| Formula | System | Functional | Remark | Quadrupole coupling C_Q of ¹⁷O [MHz] |
|---|---|---|---|---|
| a-InGaZnO4 | O atom (bonded to 1 In, 1 Ga and 1 Zn at 1.84 to 2.10 Å), pristine, quenched model 6 | HSE06 on r2SCAN geometries | such values missed their lab check; a learned potential made the glass; the sign means little, as η is near 1 | -5.67 |